Computed values

## gas-phase dissociative electron attachment e⁻ + SiCpCl → SiCp + Cl⁻
PBE0-D3(BJ)//ωB97X-D3(BJ) results
remark: not checked against measurements
minimum energy thermochemically required for the reaction at 0 K: 0.94 eV

## dissociative ionization of gas-phase GaBr2I by electron impact to give GaBrI⁺ + Br + 2e⁻
r2SCAN-D4//ωB97X-D3(BJ) results
remark: not checked against measurements
minimum energy thermochemically required for the reaction at 0 K: 11.14 eV